Relaxed structures from a DFT study of O on N's site at the perfect basal screw dislocation in AlN (P63mc)

They can include metastable forms and reference structures, such as a clean host or a free molecule. Learned potentials proposed many of the starting structures, and made any amorphous part.

The defect in the dipole's cell (Al288N287O, charge +1), relaxed in r2SCAN:
576
Lattice="16.2484 -14.9327 1.5532 16.1962 14.9327 -1.5536 0 0 12.4276" pbc="T T T"
N 22.726 7.165 -0.558
Al 10.131 7.771 -0.621
Al 11.922 10.263 -0.504
Al 11.949 5.294 -0.371
N 11.929 7.193 -0.445
Al 20.931 7.772 -0.396
N 15.534 9.671 -0.382
N 20.939 9.667 -0.423
Al 17.33 10.256 -0.354
Al 22.732 5.28 -0.347
N 17.332 7.18 -0.311
Al 15.537 7.773 -0.34
N 17.322 12.153 -0.317
Al 15.529 12.742 -0.331
N 15.551 4.694 -0.225
N 20.959 4.676 -0.197
Al 17.343 5.283 -0.196
N 11.931 2.199 -0.125
Al 29.072 2.805 -0.086
N 17.325 2.198 0.031
Al 15.537 2.795 -0.049
N 3.777 2.199 0.137
Al 20.93 2.776 0.106
N 15.549 -0.291 0.174
Al 11.954 0.298 0.19
Al 17.336 0.299 0.189
N 17.345 -2.781 0.331
Al 15.552 -2.187 0.295
N 20.931 -0.306 0.314
N 22.718 2.184 0.287
N 11.959 -2.789 0.371
Al 20.938 -2.204 0.436
N 10.193 -0.302 0.369
Al 10.173 -2.186 0.515
Al 22.71 0.287 0.464
Al 7.449 2.789 0.495
N 10.165 -5.273 0.629
Al 22.752 -4.684 0.623
N 22.737 -2.782 0.616
N 7.447 4.686 0.56
Al 25.438 5.282 0.569
N 26.377 -5.258 0.877
Al 26.363 -2.173 0.906
N 26.354 -0.241 0.903
Al 9.23 5.277 0.947
N 9.216 7.178 0.919
Al 6.535 -4.669 0.969
N 6.523 -2.773 0.972
Al 23.647 7.771 0.952
N 28.156 -2.762 1.093
Al 12.837 7.779 1.113
N 12.833 9.679 1.062
Al 20.027 10.258 1.141
Al 4.731 -2.196 1.168
Al 28.159 0.286 1.186
N 12.857 4.697 1.215
N 23.719 4.665 1.223
N 14.632 7.188 1.214
N 20.029 7.177 1.18
Al 18.232 7.77 1.231
N 18.233 9.667 1.197
Al 14.631 10.258 1.165
N 14.622 12.157 1.208
Al 18.226 12.741 1.243
N 4.718 -0.3 1.343
N 31.773 -0.291 1.318
Al 6.482 0.326 1.287
N 9.18 2.195 1.253
Al 14.647 5.288 1.305
Al 20.039 5.283 1.339
Al 1.121 0.299 1.389
Al 12.845 2.801 1.416
N 18.252 4.688 1.374
N 14.65 -12.738 1.519
N 14.631 2.203 1.515
N 28.205 2.195 1.451
Al 18.249 -12.136 1.623
Al 18.232 2.787 1.571
Al 14.647 0.302 1.71
N 20.019 2.19 1.67
Al 4.687 2.805 1.736
Al 26.591 2.969 1.662
N 12.89 -10.241 1.792
N 18.264 -10.237 1.781
Al 14.683 -9.643 1.76
N 12.867 -0.295 1.759
N 18.238 -0.297 1.765
Al 20.024 0.291 1.836
Al 20.054 -9.642 1.892
N 14.662 -7.75 1.874
Al 18.257 -7.16 1.908
Al 12.876 -7.143 1.933
N 18.254 -5.266 1.924
Al 14.662 -4.67 1.912
N 14.656 -2.778 1.861
Al 12.863 -2.189 1.9
Al 18.244 -2.194 1.881
Al 9.221 0.284 1.914
N 6.438 2.177 1.908
Al 23.647 2.775 1.865
N 20.049 -7.749 2
N 12.869 -5.261 1.985
Al 20.05 -4.684 2.007
N 20.037 -2.788 1.985
N 26.468 4.757 2.038
N 9.236 -2.777 2.113
N 23.655 -0.281 2.066
Al 6.51 5.268 2.101
N 9.244 -7.764 2.151
Al 23.67 -7.172 2.221
N 23.672 -5.266 2.195
Al 9.25 -4.672 2.203
Al 23.649 -2.189 2.178
Al 25.462 -4.669 2.409
N 25.45 -2.756 2.436
N 7.458 -5.266 2.501
Al 7.454 -2.183 2.512
Al 25.431 0.301 2.466
N 22.724 7.174 2.549
Al 10.131 7.77 2.485
N 10.165 4.69 2.551
Al 11.924 10.26 2.603
N 3.822 -2.781 2.723
Al 29.076 -2.189 2.67
N 7.496 -0.289 2.705
N 29.074 -0.287 2.741
N 25.356 2.198 2.682
Al 11.949 5.293 2.735
N 11.929 7.193 2.661
Al 20.929 7.775 2.71
N 15.534 9.671 2.724
N 20.937 9.669 2.683
Al 10.16 2.806 2.794
Al 22.73 5.292 2.765
N 17.332 7.181 2.794
Al 15.536 7.773 2.766
Al 17.33 10.256 2.752
N 17.323 12.153 2.79
Al 15.529 12.74 2.777
N 2.023 -0.293 2.924
Al 3.809 0.31 2.939
Al 30.873 0.289 2.881
N 15.551 4.693 2.881
N 20.957 4.683 2.908
Al 17.342 5.283 2.909
N 11.931 2.199 2.981
N 17.349 -12.736 3.146
Al 15.57 -12.139 3.103
N 17.325 2.199 3.135
Al 15.537 2.795 3.056
Al 29.136 2.814 3.065
N 3.778 2.199 3.244
Al 20.918 2.781 3.217
N 15.576 -10.242 3.297
Al 17.368 -9.645 3.342
N 15.55 -0.29 3.281
Al 11.954 0.297 3.296
Al 17.336 0.299 3.295
N 20.962 -10.229 3.445
Al 12.047 -9.58 3.393
N 17.355 -7.751 3.449
Al 15.566 -7.153 3.432
N 17.345 -2.781 3.437
Al 15.553 -2.186 3.402
N 20.932 -0.309 3.421
N 22.682 2.185 3.412
N 11.98 -7.712 3.502
N 15.56 -5.262 3.464
Al 17.354 -4.675 3.472
N 11.96 -2.79 3.478
Al 20.94 -2.204 3.543
N 10.194 -0.303 3.476
Al 20.96 -7.168 3.573
N 20.962 -5.269 3.572
Al 11.964 -4.678 3.554
Al 10.174 -2.187 3.622
Al 22.71 0.294 3.574
Al 7.449 2.789 3.602
N 22.754 -7.764 3.747
Al 10.173 -7.159 3.69
N 10.167 -5.269 3.736
Al 22.754 -4.681 3.728
N 22.741 -2.778 3.719
N 7.447 4.685 3.667
Al 25.429 5.318 3.705
N 26.377 -5.258 3.982
Al 26.367 -2.177 4.019
N 26.372 -0.267 4.037
N 9.216 7.177 4.025
Al 6.534 -4.666 4.075
N 6.523 -2.771 4.078
Al 9.229 5.276 4.053
Al 23.641 7.782 4.061
N 28.161 -2.769 4.2
Al 12.838 7.777 4.22
N 12.834 9.675 4.168
Al 20.026 10.259 4.248
Al 4.73 -2.195 4.275
Al 28.163 0.288 4.296
N 12.856 4.696 4.321
N 23.704 4.675 4.33
N 14.633 7.187 4.321
N 20.026 7.18 4.286
Al 18.23 7.771 4.338
N 18.232 9.667 4.304
Al 14.631 10.256 4.272
N 14.623 12.155 4.316
N 4.718 -0.3 4.45
N 31.775 -0.295 4.427
Al 6.482 0.325 4.394
N 9.18 2.195 4.359
Al 14.647 5.288 4.411
Al 20.035 5.286 4.445
Al 18.226 12.741 4.351
Al 1.122 0.298 4.497
N 28.17 2.198 4.533
Al 12.844 2.801 4.522
Al 26.431 2.85 4.538
N 18.248 4.689 4.48
N 14.685 -12.743 4.636
N 14.63 2.203 4.621
Al 18.251 -12.136 4.731
Al 18.224 2.788 4.678
Al 14.646 0.302 4.816
N 20.005 2.189 4.776
Al 4.686 2.805 4.844
N 12.918 -10.233 4.902
N 18.264 -10.237 4.889
Al 14.704 -9.635 4.876
N 12.867 -0.295 4.866
N 18.236 -0.298 4.872
Al 20.022 0.291 4.941
Al 20.055 -9.642 4.998
N 14.671 -7.744 4.984
Al 18.257 -7.16 5.015
N 18.254 -5.266 5.031
Al 14.665 -4.668 5.021
N 14.657 -2.777 4.968
Al 12.863 -2.189 5.007
Al 18.244 -2.195 4.988
Al 9.221 0.283 5.021
N 6.438 2.177 5.016
Al 23.646 2.763 4.966
N 20.05 -7.749 5.106
Al 12.885 -7.135 5.057
N 12.872 -5.254 5.099
Al 20.05 -4.685 5.113
N 20.037 -2.79 5.09
N 26.444 4.682 5.112
N 9.237 -2.776 5.22
N 23.656 -0.287 5.172
Al 6.509 5.267 5.208
N 9.237 -7.739 5.264
Al 23.669 -7.174 5.327
N 23.671 -5.27 5.3
Al 9.25 -4.672 5.311
Al 23.65 -2.192 5.284
Al 25.462 -4.675 5.515
N 25.448 -2.767 5.545
N 7.455 -5.257 5.609
Al 7.454 -2.184 5.619
Al 25.432 0.288 5.588
Al 10.131 7.767 5.591
N 10.165 4.69 5.659
N 22.718 7.177 5.656
Al 11.925 10.255 5.709
N 3.822 -2.781 5.83
Al 29.077 -2.192 5.776
N 7.496 -0.289 5.812
N 29.078 -0.29 5.848
N 25.36 2.185 5.837
Al 11.949 5.292 5.842
N 11.93 7.191 5.768
Al 20.926 7.777 5.818
N 15.534 9.67 5.831
N 20.936 9.671 5.791
Al 10.159 2.805 5.901
Al 22.722 5.292 5.867
N 17.331 7.181 5.902
Al 15.536 7.773 5.873
Al 17.329 10.256 5.859
N 17.323 12.153 5.897
Al 15.529 12.74 5.883
N 2.023 -0.294 6.032
Al 3.808 0.309 6.047
Al 30.871 0.292 5.988
N 15.549 4.693 5.988
N 20.948 4.682 6.013
Al 17.34 5.284 6.015
N 11.931 2.199 6.089
Al 15.582 -12.139 6.223
N 17.319 2.198 6.241
Al 15.533 2.795 6.164
Al 29.092 2.803 6.151
N 17.356 -12.738 6.257
Al 20.91 2.78 6.317
N 15.585 -10.243 6.411
N 15.547 -0.291 6.388
Al 11.955 0.297 6.404
Al 17.333 0.298 6.401
N 3.778 2.199 6.353
Al 12.011 -9.619 6.495
Al 17.372 -9.644 6.453
Al 15.57 -7.153 6.544
N 17.345 -2.782 6.544
Al 15.553 -2.186 6.51
N 20.928 -0.313 6.526
N 22.668 2.177 6.509
N 20.961 -10.229 6.553
N 17.359 -7.75 6.557
N 11.969 -7.733 6.607
N 15.561 -5.262 6.573
Al 17.355 -4.675 6.58
N 11.96 -2.788 6.587
Al 20.938 -2.208 6.648
N 10.193 -0.302 6.583
Al 20.96 -7.17 6.68
N 20.96 -5.272 6.679
Al 11.964 -4.675 6.665
Al 10.173 -2.187 6.73
Al 22.705 0.289 6.674
Al 7.449 2.789 6.709
Al 10.172 -7.154 6.801
N 10.168 -5.265 6.846
Al 22.752 -4.685 6.833
N 22.738 -2.784 6.822
N 7.447 4.686 6.775
Al 25.428 5.293 6.789
N 22.754 -7.765 6.854
N 26.378 -5.264 7.088
Al 26.369 -2.191 7.124
N 26.377 -0.288 7.147
N 9.216 7.177 7.133
Al 6.533 -4.665 7.184
N 6.522 -2.77 7.187
Al 9.23 5.276 7.161
Al 23.641 7.775 7.166
N 28.163 -2.776 7.307
Al 12.838 7.775 7.327
N 12.835 9.673 7.277
Al 4.73 -2.195 7.383
Al 28.163 0.281 7.402
N 12.856 4.697 7.429
N 23.694 4.668 7.428
N 14.634 7.187 7.429
N 20.025 7.18 7.394
Al 18.229 7.771 7.445
N 18.231 9.667 7.411
Al 14.632 10.255 7.379
Al 20.025 10.259 7.356
N 14.624 12.153 7.423
N 31.773 -0.294 7.534
Al 6.482 0.325 7.501
N 9.18 2.196 7.467
Al 26.403 2.815 7.529
Al 14.647 5.287 7.519
Al 20.03 5.286 7.55
Al 18.225 12.741 7.458
N 4.717 -0.3 7.558
Al 1.119 0.299 7.604
N 28.158 2.183 7.634
Al 12.844 2.801 7.631
N 18.244 4.688 7.587
N 14.665 -12.741 7.737
N 14.63 2.203 7.73
Al 18.251 -12.136 7.842
Al 18.218 2.788 7.783
Al 14.646 0.302 7.924
N 19.995 2.185 7.877
N 12.905 -10.243 8.005
N 18.265 -10.238 8
Al 14.689 -9.642 7.981
N 12.866 -0.295 7.974
N 18.232 -0.301 7.978
Al 20.016 0.287 8.044
Al 4.687 2.805 7.952
Al 23.649 2.753 8.041
Al 20.055 -9.643 8.107
N 14.667 -7.749 8.089
Al 18.257 -7.161 8.124
N 18.253 -5.267 8.139
Al 14.662 -4.672 8.129
N 14.656 -2.78 8.076
Al 12.863 -2.189 8.116
Al 18.242 -2.197 8.095
Al 9.221 0.283 8.128
N 6.438 2.176 8.123
N 20.05 -7.75 8.214
Al 12.877 -7.151 8.161
N 12.869 -5.265 8.207
Al 20.049 -4.688 8.219
N 20.035 -2.793 8.195
N 26.432 4.658 8.208
N 9.236 -2.777 8.328
N 23.653 -0.299 8.272
Al 6.51 5.268 8.316
N 9.235 -7.754 8.365
Al 23.668 -7.176 8.433
N 23.669 -5.273 8.406
Al 9.249 -4.674 8.419
Al 23.649 -2.202 8.386
Al 25.46 -4.683 8.621
N 25.446 -2.779 8.649
N 7.454 -5.262 8.716
Al 7.454 -2.184 8.727
Al 25.428 0.283 8.674
Al 10.131 7.768 8.7
N 10.165 4.691 8.766
N 22.719 7.17 8.763
Al 11.926 10.254 8.817
N 3.821 -2.781 8.938
Al 29.079 -2.197 8.881
N 7.496 -0.289 8.919
N 25.363 2.179 8.89
N 11.93 7.192 8.876
Al 20.927 7.774 8.925
N 15.534 9.67 8.939
N 20.936 9.669 8.898
N 29.078 -0.296 8.957
Al 10.159 2.806 9.008
Al 11.949 5.293 8.95
Al 22.717 5.283 8.963
N 17.332 7.181 9.01
Al 15.536 7.772 8.981
Al 17.33 10.256 8.967
N 17.322 12.153 9.005
Al 15.529 12.74 8.99
N 2.022 -0.294 9.139
Al 30.868 0.29 9.095
N 15.55 4.693 9.096
N 20.943 4.678 9.117
Al 17.342 5.283 9.125
Al 3.808 0.309 9.153
N 11.931 2.2 9.196
Al 29.068 2.787 9.247
Al 15.564 -12.142 9.326
Al 15.535 2.795 9.273
N 17.345 -12.737 9.364
N 17.323 2.198 9.353
Al 20.898 2.777 9.411
N 15.575 -10.246 9.518
N 15.548 -0.291 9.496
Al 11.954 0.298 9.511
Al 17.334 0.298 9.51
N 3.776 2.199 9.459
Al 11.995 -9.639 9.597
Al 17.365 -9.647 9.56
Al 15.552 -2.188 9.617
N 20.919 -0.319 9.63
N 22.649 2.158 9.58
N 20.962 -10.229 9.661
N 17.355 -7.752 9.665
N 11.964 -7.747 9.714
Al 15.564 -7.158 9.65
N 15.559 -5.266 9.681
Al 17.353 -4.677 9.687
N 11.959 -2.793 9.694
N 17.344 -2.782 9.652
N 10.194 -0.303 9.69
Al 20.959 -7.17 9.788
N 20.958 -5.272 9.787
Al 11.961 -4.683 9.771
Al 10.174 -2.187 9.837
Al 20.934 -2.212 9.753
Al 22.696 0.271 9.767
Al 7.449 2.789 9.816
Al 10.168 -7.171 9.905
Al 22.751 -4.688 9.938
N 22.734 -2.788 9.927
N 7.447 4.686 9.882
Al 25.42 5.27 9.885
N 22.754 -7.764 9.962
N 10.164 -5.277 9.953
N 26.377 -5.26 10.198
Al 26.369 -2.205 10.221
N 26.374 -0.302 10.235
N 9.216 7.179 10.24
Al 6.533 -4.668 10.29
N 6.522 -2.772 10.294
Al 9.23 5.277 10.268
Al 23.643 7.769 10.272
N 28.164 -2.777 10.414
Al 12.838 7.778 10.436
N 12.834 9.677 10.386
Al 4.73 -2.195 10.489
Al 28.159 0.269 10.507
Al 26.376 2.788 10.538
N 23.684 4.645 10.529
N 12.857 4.697 10.536
N 14.633 7.187 10.536
N 20.028 7.176 10.502
N 18.233 9.666 10.518
Al 14.631 10.256 10.487
Al 20.027 10.257 10.463
N 14.622 12.155 10.53
N 31.772 -0.294 10.641
Al 6.482 0.325 10.608
N 9.18 2.195 10.574
Al 14.647 5.288 10.627
Al 18.231 7.77 10.553
Al 18.226 12.741 10.565
N 4.718 -0.3 10.664
Al 1.119 0.298 10.71
N 28.122 2.17 10.748
Al 12.845 2.801 10.738
N 18.25 4.687 10.696
Al 20.038 5.282 10.66
N 14.65 -12.743 10.846
N 14.631 2.203 10.838
Al 18.248 -12.137 10.947
Al 18.228 2.787 10.895
Al 14.646 0.302 11.031
N 20.013 2.188 10.993
N 12.888 -10.257 11.117
N 18.263 -10.238 11.105
Al 14.676 -9.649 11.087
N 12.867 -0.295 11.08
N 18.235 -0.298 11.086
Al 23.579 2.747 11.09
Al 4.687 2.805 11.057
Al 20.054 -9.643 11.214
N 14.66 -7.755 11.197
Al 18.256 -7.161 11.23
N 18.254 -5.267 11.246
Al 14.659 -4.675 11.235
N 14.654 -2.782 11.182
Al 12.862 -2.189 11.221
Al 18.243 -2.196 11.202
Al 9.221 0.284 11.235
Al 20.021 0.289 11.154
N 6.438 2.176 11.23
N 20.049 -7.75 11.322
Al 12.87 -7.16 11.266
N 12.866 -5.272 11.313
Al 20.049 -4.686 11.328
N 20.037 -2.79 11.306
N 26.4 4.587 11.327
N 9.236 -2.778 11.434
N 23.63 -0.313 11.379
Al 6.51 5.269 11.423
N 9.236 -7.775 11.476
Al 23.669 -7.172 11.541
N 23.67 -5.266 11.515
Al 9.248 -4.674 11.524
Al 23.636 -2.212 11.494
Al 25.461 -4.675 11.731
Al 25.402 0.218 11.735
O 25.224 2.052 11.682
N 7.456 -5.267 11.822
N 25.445 -2.762 11.758
Al 7.453 -2.184 11.833
N 10.165 4.691 11.873
N 3.822 -2.782 12.044
Al 29.077 -2.193 11.989
N 7.496 -0.289 12.026
N 29.074 -0.29 12.066
Al 10.16 2.806 12.115
N 2.023 -0.294 12.244
Al 30.868 0.293 12.201
Al 3.808 0.309 12.26
Al 15.563 -12.142 12.427
N 17.344 -12.737 12.469
N 15.574 -10.246 12.62
Al 11.973 -9.655 12.705
Al 17.364 -9.646 12.664
N 20.962 -10.229 12.767
N 11.952 -7.76 12.822
N 17.354 -7.752 12.77
Al 15.565 -7.158 12.753
N 15.56 -5.265 12.786
Al 17.354 -4.676 12.793
Al 20.96 -7.169 12.895
N 20.96 -5.27 12.894
Al 11.961 -4.677 12.873
Al 10.166 -7.163 13.009
N 22.754 -7.762 13.069
